With r²SCAN, we obtain for a neutral In vacancy (8-fold site) in La9Ru4In5 [I4/mmm] (36-atom cell) a D(E) averaged from about 0.4 eV below to about 0.4 eV above E_F of 0.778 states/eV per atom.
Calculations on a Mo_{Y} center in YB4 [P4/mbm] (1 out of 8) with HSE yield a D(E) averaged from about 0.4 eV below to about 0.4 eV above E_F of 0.124 states/eV per atom.
Calculations on a Hf_{Au} center in TiAu4 [I4/m] (25% Hf doping) with HSE yield a D(E) averaged from about 0.4 eV below to about 0.4 eV above E_F of 0.471 states/eV per atom.
Calculations on an As_{Ge} center (site 2 of 3) in YMn6Ge6 [P6/mmm] (16.7% As doping) with PBEsol+SOC yield a D(E) averaged from about 0.4 eV below to about 0.4 eV above E_F of 0.567 states/eV per atom, a net μ_spin per cell of 11.87 μB, a largest on-site spin moment of 2.098 μB and a largest orbital moment magnitude on any atom of 0.025 μB.
Calculations on Be15FeCu16 [Fm-3m] with SOGGA yield a D(E) averaged from about 0.4 eV below to about 0.4 eV above E_F of 0.325 states/eV per atom, a spin polarization near the Fermi level of -20.88 % and a largest on-site spin moment of 1.773 μB.
Calculations on a neutral Ag-on-Cu antisite in AgCuS6 [P-1] (32-atom cell) with r2SCAN+D3(BJ) yield a D(E) averaged from about 0.4 eV below to about 0.4 eV above E_F of 0.283 states/eV per atom.
With r2SCAN+rVV10, we obtain for PtCuZn3Sn2 [P6_3/mmc] a D(E) averaged from about 0.4 eV below to about 0.4 eV above E_F of 0.244 states/eV per atom.
With HISS, we obtain for Zn substituting for Cu in V3Cu2 [I4/mmm] (1 in 10) a D(E) averaged from about 0.4 eV below to about 0.4 eV above E_F of 0.475 states/eV per atom.
Calculations on a neutral V_{La} center in La4Te7 [Cmm2] (33-atom host supercell) with LDA yield a D(E) averaged from about 0.4 eV below to about 0.4 eV above E_F of 0.318 states/eV per atom.
With GGA-PBEsol, we obtain for a Ti_{Al} center in D0c Pt3Al (1 out of 8) a D(E) averaged from about 0.4 eV below to about 0.4 eV above E_F of 0.542 states/eV per atom.
With r²SCAN, we obtain for Ga substituting for Zn in LaPdZnGe2 [I-4m2] (1 in 5) a D(E) averaged from about 0.4 eV below to about 0.4 eV above E_F of 0.229 states/eV per atom.
With r2SCAN+rVV10, we obtain for an O_{P} center (9-fold site) in CaRu6P4 [P-6m2] (1 out of 12) a D(E) averaged from about 0.4 eV below to about 0.4 eV above E_F of 0.616 states/eV per atom.
With TASK, we obtain for a neutral V_{U} center in U2Ir2Sn [P4/mbm] (30-atom host supercell) a D(E) averaged from about 0.4 eV below to about 0.4 eV above E_F of 1.326 states/eV per atom, a spin polarization near the Fermi level of 62.61 %, a net μ_spin per cell of 20.23 μB and a largest on-site spin moment of 2.100 μB.
With LDA, we obtain for Ti substituting for Sc (next to 2 As, 3 Sb and 1 Te) in Sc4Sb2AsTe [P2/m] (1 in 16) a D(E) averaged from about 0.4 eV below to about 0.4 eV above E_F of 0.425 states/eV per atom, a spin polarization near the Fermi level of 5.97 %, a net μ_spin per cell of 0.717 μB and a largest on-site spin moment of 0.550 μB.
Calculations on a neutral Sc_{Mg} center in MgScNi4 [F-43m] (24-atom host supercell) with optB86b-vdW yield a D(E) averaged from about 0.4 eV below to about 0.4 eV above E_F of 0.811 states/eV per atom.
With HSE, we obtain for a neutral Ga_{Ag} center (next to 10 Ag and 2 Ga) in Ag8Ga [I4/mmm] (27-atom host supercell) a D(E) averaged from about 0.4 eV below to about 0.4 eV above E_F of 0.239 states/eV per atom.
With r2SCAN+SOC, we obtain for a P_{Te} center (site 1 of 2) in Sc6As2Te3Se [P-1] (1 out of 9) a D(E) averaged from about 0.4 eV below to about 0.4 eV above E_F of 0.481 states/eV per atom.
Calculations on Nb6FeSn2 [P31m] with HISS yield a D(E) averaged from about 0.4 eV below to about 0.4 eV above E_F of 0.411 states/eV per atom.
Calculations on a Zn_{Au} center in PdAuAg6 [P-6m2] (1 out of 6) with r2SCAN+SOC yield a D(E) averaged from about 0.4 eV below to about 0.4 eV above E_F of 0.255 states/eV per atom.
With HSE, we obtain for Mg11InY16Ga4 [I4/mmm] a D(E) averaged from about 0.4 eV below to about 0.4 eV above E_F of 0.641 states/eV per atom.
Calculations on Ti2V13W12 [I4/mmm] (near pair) with TM yield a D(E) averaged from about 0.4 eV below to about 0.4 eV above E_F of 1.097 states/eV per atom.
With r²SCAN, we obtain for Zn substituting for Sn in CaPd2Sn [P63/mmc] (1 in 8) a D(E) averaged from about 0.4 eV below to about 0.4 eV above E_F of 0.459 states/eV per atom.
Calculations on a Sr_{Mo} center in MoIr3 [P6_3/mmc] (1 out of 6) with rMS-RPBEl yield a D(E) averaged from about 0.4 eV below to about 0.4 eV above E_F of 0.523 states/eV per atom.
Calculations on an As_{N} center in Hf6InN [R-3] (1 out of 4) with LDA yield a D(E) averaged from about 0.4 eV below to about 0.4 eV above E_F of 0.893 states/eV per atom.